DFT results

PBEsol predicts that orthorhombic Bi₂S₂Se (space group Immm) (remark: without LO-TO splitting) has a highest phonon wavenumber at q = 0 (without LO–TO splitting) of 213 cm-1. PET-MAD-S 1.6 (machine-learned potential) predicts that tetragonal Ti₃Cu₂Ga (space group P4/mmm) (remark: without LO-TO splitting) has a highest phonon wavenumber at q = 0 (without LO–TO splitting) of 266 cm-1. PBEsol gives hexagonal ZrCoZn (space group P6̄2m) (remark: without LO-TO splitting) a highest phonon wavenumber at q = 0 (without LO–TO splitting) of 252 cm-1. PBEsol gives tetragonal Ti₂NbZn₃ (space group P4/mmm) (remark: without LO-TO splitting) a highest phonon wavenumber at q = 0 (without LO–TO splitting) of 258 cm-1. PET-OMat-S (machine-learned potential) gives orthorhombic MgCu₂SiS₂Se₂ (space group Fmm2) (remark: without LO-TO splitting) a highest phonon wavenumber at q = 0 (without LO–TO splitting) of 448 cm-1. PBEsol gives Sc4Au3In (space group R-3m) (remark: without LO-TO splitting) a highest phonon wavenumber at q = 0 (without LO–TO splitting) of 221 cm-1. MACE-MPA-0 (machine-learned potential) gives V8Co (space group I4/mmm) (remark: without LO-TO splitting) a highest phonon wavenumber at q = 0 (without LO–TO splitting) of 249 cm-1. PBEsol gives tetragonal ZrRhAg₂ (space group I4/mmm) (remark: without LO-TO splitting) a highest phonon wavenumber at q = 0 (without LO–TO splitting) of 203 cm-1. LDA predicts that NiAgBi2 (space group P-3m1) (remark: without LO-TO splitting) has a highest phonon wavenumber at q = 0 (without LO–TO splitting) of 184 cm-1. PET-MAD-S 1.6 (machine-learned potential) predicts that CaLa4Ag5 (space group P4/mmm) (remark: without LO-TO splitting) has a highest phonon wavenumber at q = 0 (without LO–TO splitting) of 157 cm-1. PBEsol predicts that tetragonal LaIrGe₂Si (space group I4mm) (remark: without LO-TO splitting) has a highest phonon wavenumber at q = 0 (without LO–TO splitting) of 384 cm-1. MACE-MPA-0 (machine-learned potential) gives SrNi2P2 (space group I4/mmm) (remark: without LO-TO splitting) a highest phonon wavenumber at q = 0 (without LO–TO splitting) of 288 cm-1. PET-OMat-S (machine-learned potential) predicts that CoAu8 (space group I4/mmm) (remark: not the ground state; without LO-TO splitting) has a highest phonon wavenumber at q = 0 (without LO–TO splitting) of 137 cm-1. PET-MAD-S 1.6 (machine-learned potential) gives rhombohedral Cs₃GaF₆ (space group R3̄) (remark: without LO-TO splitting) a highest phonon wavenumber at q = 0 (without LO–TO splitting) of 518 cm-1. PBEsol gives rhombohedral Pd₇Ag₆ (space group R3̄m) (remark: without LO-TO splitting) a highest phonon wavenumber at q = 0 (without LO–TO splitting) of 309 cm-1. PET-OMat-S (machine-learned potential) gives orthorhombic PbCd₃Se₂Te₂ (space group Amm2) (remark: without LO-TO splitting) a highest phonon wavenumber at q = 0 (without LO–TO splitting) of 176 cm-1. SevenNet-l3i5 (machine-learned potential) gives Co2PdNi4 (space group R3m) (remark: without LO-TO splitting) a highest phonon wavenumber at q = 0 (without LO–TO splitting) of 364 cm-1. MACE-MPA-0 (machine-learned potential) predicts that rhombohedral BaNiGe₂ (space group R3̄m) (remark: without LO-TO splitting) has a highest phonon wavenumber at q = 0 (without LO–TO splitting) of 177 cm-1. PET-MAD-S 1.6 (machine-learned potential) gives monoclinic ThPo₂Br₂ (space group C2/m) (remark: without LO-TO splitting) a highest phonon wavenumber at q = 0 (without LO–TO splitting) of 170 cm-1. MACE-MPA-0 (machine-learned potential) gives monoclinic RhCo₄Pt₃ (space group C2/m) (remark: without LO-TO splitting) a highest phonon wavenumber at q = 0 (without LO–TO splitting) of 230 cm-1. EAM (force field) gives tetragonal Ti₂Fe (space group I4/mmm) (remark: doubtful: it relaxed to a cell whose proportions differ from the given one's by over 8%; without LO-TO splitting) a highest phonon wavenumber at q = 0 (without LO–TO splitting) of 297 cm-1. MACE-MPA-0 (machine-learned potential) gives cubic Cr₂Pt₆B (space group Fm3̄m) (remark: without LO-TO splitting) a highest phonon wavenumber at q = 0 (without LO–TO splitting) of 605 cm-1. PBEsol gives Fr2NbBr6 (space group Fm-3m) (remark: without LO-TO splitting) a highest phonon wavenumber at q = 0 (without LO–TO splitting) of 231 cm-1. SevenNet-0 (machine-learned potential) gives hexagonal Nb₂Mn₃Al (space group P6₃/mmc) (remark: without LO-TO splitting) a highest phonon wavenumber at q = 0 (without LO–TO splitting) of 337 cm-1.